Simulation summary

crystal & system & theory & remark & result \\
\hline
H-transfer step from adsorbed CH$_3$C(O)$_2$CHC(CH$_2$)O to the Ru(10-15) surface, CH$_3$C(O)$_2$CHC(CH$_2$)O* → CH$_3$C(O)$_2$CHC(CH)O* + H* & - & RPBE//rev-vdW-DF2 & - & E$_a$ from the adsorbed reactant 1.14 eV \\
hydroxylated (101) face of α-cristobalite SiO$_2$ with 4.9 OH nm⁻² present as single silanols & band of the O-H stretch of weakly hydrogen-bonded OH bonded to Si (one mode per cell) at the reacting site after the step O-H* + HfCp(NMe2)3 → O-Hf(C5H5)(NMe2)2* + HNMe2, 1.6 nm² cell & r2SCAN+rVV10 & the product may have lower forms & mean bond distance of the stretching bonds 0.967 Å; Cartesian harmonic force constant k coupling the two atoms along their bond 47.8 eV/Å²; H-bond length d(H···O) 2.32 Å \\
low-density a-InGaZnO$_4$ model with ρ = 4.75 g·cm⁻³ & Ga atom (bonded to 4 O; 3.96 Å from the defect) at an O vacancy holding two H (charge +2; as one H on metal and a hydroxyl; the missing O was bonded to 2 In and 1 Zn; nearest metals In at 2.0 Å, Zn at 2.5 Å, Zn at 2.8 Å, Zn at 3.7 Å and Ga at 4.0 Å) & r²SCAN & not checked against measurements; a learned potential made the glass; includes a lasting rearrangement of the glass; without the cell's charged background, about 0.2 eV higher per unit of positive charge; with the core hole its sign may differ & initial-state chemical shift of the Ga 1s binding energy from its mean in the defect-free film 0.48 eV; defect-induced initial-state shift in the Ga 1s binding energy of the same atom 0.20 eV \\
a-HfO$_2$ (6.7 OH/nm²) & reaction O-H* + Hf(NMe2)4 → O-Hf(NMe2)3* + HNMe2 (Hf(NMe2)4 = tetrakis(dimethylamido)hafnium) at a full inhibitor layer of ethanethiol (bound by EtSH + OH* → C2H5S* + H2O; 3.3 per nm²), less one molecule per cell,, 1.19 nm² cell, gas at 10 Pa & transition-state theory on r2SCAN+rVV10 & not checked against measurements; an unconfirmed saddle; one patch of a glass that a learned potential made; the separated products may be too high; with estimated vibrations & log10(r$_{net}$ / s⁻¹) per site at 150 °C, competing reactions neglected 4.1; log10(r$_{net}$ / s⁻¹) per site at 250 °C, competing reactions neglected 4.1; log10(r$_{net}$ / s⁻¹) per site at 350 °C, competing reactions neglected 3.9 \\
clean Si(100)-p(2×2) surface with asymmetric dimers & C atom (bonded to 3 H and C; C-C 1.53 Å; one of 2 alike) of intact adsorbed AlEt3, coverage 0.85 per nm² & HSE06 ΔSCF on r2SCAN+rVV10 geometries & not checked against measurements; at best metastable, as a reacted form is lower & ΔBE(C 1s) vs. C bonded to 3 H and C in AlEt3(g) -1.43 eV \\